| Formula | System | Functional | Remark | log10(k/s⁻¹) from the adsorbed state at 250 °C |
|---|---|---|---|---|
| dried amorphous SiO2, with strained, exposed Si and 1.4 free OH per nm² | reaction [C6H6N]* + Ru(tmm)(CO)3 → [C6H6N]Ru(tmm)(CO)2* + CO (Ru(tmm)(CO)3 = tricarbonyl(trimethylenemethane)ruthenium) at a full inhibitor layer of aniline (bound by aniline → C6H6N* + H*; 1.4 per nm²), 1.45 nm² cell, gas at 10 Pa | transition-state theory on ωB97M-V//r²SCAN+rVV10 | not checked against measurements; an unconfirmed saddle; one patch of a glass that a learned potential made; the slab has a lower form; with estimated vibrations | -3.5 |
| amorphous HfO2 with 6.7 OH per nm² | reaction O-[C4H12NSi]* + HfCl4 → O-HfCl3* + [C4H12NSi]Cl at a full inhibitor layer of bis(dimethylamino)dimethylsilane (bound by SiMe2(NMe2)2 + H* → SiC4H12N* + C2H7N; 1.7 per nm²), 1.19 nm² cell, gas at 10 Pa | transition-state theory on rev-vdW-DF2//r²SCAN+rVV10 | not checked against measurements; an unconfirmed saddle; one patch of a glass that a learned potential made; with estimated vibrations | -14.3 |
| clean Ru(0001) surface | reaction Ru(PhEt)(Et-chd) → Ru(PhEt)* + Et-chd* (Ru(PhEt)(Et-chd) = (1-ethyl-1,4-cyclohexadiene)(ethylbenzene)ruthenium) at a full inhibitor layer of ethanol (bound by EtOH → C2H5O* + ½ H2; 5.7 per nm²), 1.57 nm² supercell, gas pressure 10 Pa | transition-state theory on rev-vdW-DF2//r²SCAN+rVV10 | not checked against measurements; from a constrained structure, not a true saddle; the inhibitors move aside, over an unknown barrier; with estimated vibrations | -35.9 |
| clean TiN(100) | reaction Ru(dmbd)(CO)3 → Ru(CO)3* + dmbd* (Ru(dmbd)(CO)3 = tricarbonyl(2,3-dimethylbutadiene)ruthenium) at a full inhibitor layer of butanethiol (bound by BuSH → C4H9S* + ½ H2; 5.6 per nm²), 1.78 nm² supercell, gas pressure 10 Pa | transition-state theory on rev-vdW-DF2//r²SCAN+rVV10 | not checked against measurements; from a constrained structure, not a true saddle; its electronic state is in doubt; the inhibitors move aside, over an unknown barrier; the reference layer relaxed to a lower form; with estimated vibrations | -53.2 |
| amorphous Si$_3$N$_4$ with 4.3×10¹⁴ cm⁻² NH$_2$ and 4.3×10¹⁴ cm⁻² NH | reaction [C2H3O2]* + Ti(NMe2)4 → NMe2* + [C2H3O2]Ti(NMe2)3 (Ti(NMe2)4 = tetrakis(dimethylamido)titanium) at a full inhibitor layer of acetic acid (bound by AcOH + NH2* → C2H3O2* + NH3; 4.3 per nm²), less one molecule per cell,, 1.16 nm² supercell, gas pressure 10 Pa | transition-state theory on HSE06-D3(BJ)//r²SCAN+rVV10 | not checked against measurements; its edge-sharing tetrahedra may be unusually reactive; one patch of a glass that a learned potential made; the slab has a lower form; with estimated vibrations | -18.8 |
| clean W(110) surface | reaction Mo(NtBu)2(NMe2)2 → Mo(NtBu)2(NMe2)* + NMe2* (Mo(NtBu)2(NMe2)2 = bis(tert-butylimido)bis(dimethylamido)molybdenum) at a full inhibitor layer of butylphosphonic acid (bound by BuPO3H2 → PC4H10O3* + ½ H2; 5.4 per nm²), 1.48 nm² supercell, gas pressure 10 Pa | transition-state theory on optB88-vdW//r²SCAN+rVV10 | not checked against measurements; a surface atom is drawn up, over an unknown barrier; from a constrained structure, not a true saddle; its electronic state is in doubt; with estimated vibrations | -95.3 |
| amorphous Al2O3 with 7.2 OH per nm² | reaction O-[C4H12NSi]* + Hf(NMe2)4 → O-Hf(NMe2)3* + [C4H12NSi]NMe2 (Hf(NMe2)4 = tetrakis(dimethylamido)hafnium) at a full inhibitor layer of bis(dimethylamino)dimethylsilane (bound by SiMe2(NMe2)2 + H* → SiC4H12N* + C2H7N; 1.8 per nm²), less one molecule per cell,, 1.11 nm² cell, gas at 10 Pa | transition-state theory on HSE06-D3(BJ)//r²SCAN+rVV10 | not checked against measurements; crowded by its periodic images; from a constrained structure, not a true saddle; one patch of a glass that a learned potential made; the slab has a lower form; with estimated vibrations | -3.8 |